Computed values

formula  space group  system  theory  remark  substitution energy E_sub [eV]
ceria (CeO₂)  Fm3̄m, No. 225  W-for-Ce substitution (WCe), on 1 of 16 sublattice sites  r2SCAN  -  6.54
MgLa2Zn4In3  C222  Hg substituting for In (4-fold site), 1 in 9  r2SCAN  -  0.42
PbHgSSe  P3m1, No. 156  Ga-for-Pb substitution (GaPb), on 1 of 9 sublattice sites  HSE06  doubtful  0.75
Ti₄Ni₃  R3̄, No. 148  Hf-for-Ti substitution (HfTi) (site 1 of 3), on 1 of 16 sublattice sites  PET-OMat-S (machine-learned potential)  -  0.61
NbS3-I  P-1  Bi substituting for Nb (site 1 of 2), 1 in 8  r²SCAN+rVV10  -  3.57
CoAl₂  P4/mmm, No. 123  Si-for-Al substitution (SiAl), on 1 of 16 sublattice sites  r2SCAN  -  0.25
LaPdP  P6₃/mmc, No. 194  Pt-for-Pd substitution (PtPd), on 1 of 8 sublattice sites  rev-vdW-DF2  doubtful: it includes the strain energy of another functional's geometry  -0.22
Cu₂HgSnS₄  I4̄2m, No. 121  Ga-for-Sn substitution (GaSn), on 1 of 4 sublattice sites  HSE06  doubtful: it includes the strain energy of another functional's geometry  -0.20
β-Nb2C  P-31m  N substituting for C (site 2 of 2), 1 in 9  PBEsol  -  -1.65
HfTiCu₃  P4/nmm, No. 129  Ta-for-Hf substitution (TaHf), on 1 of 8 sublattice sites  PBEsol  -  0.78
L12 Mn₃Ge  Pm3̄m, No. 221  Cd-for-Mn substitution (CdMn), on 1 of 24 sublattice sites  HSE06  doubtful: it includes the strain energy of another functional's geometry  -0.37
zirconium monosulfide  I4₁md, No. 109  Sn-for-Zr substitution (SnZr), on 1 of 18 sublattice sites  PBEsol  -  3.86
Ti₄Ni₂O  Fd3̄m, No. 227  Sn-for-Ti substitution (SnTi) (16-fold site), on 1 of 16 sublattice sites  PBEsol  -  1.27
Mg3Au4Sn  Im-3m  Sb substituting for Sn, 1 in 4  PET-OMAD-S (machine-learned potential)  -  0.45
cubic rhenium trioxide  Pm3̄m, No. 221  Br-for-O substitution (BrO), on 1 of 24 sublattice sites  r2SCAN  doubtful  3.92
2H-tantalum disulfide  -  Mo-for-Ta substitution (MoTa), on 1 of 8 sublattice sites  rev-vdW-DF2  doubtful: it includes the strain energy of another functional's geometry  0.66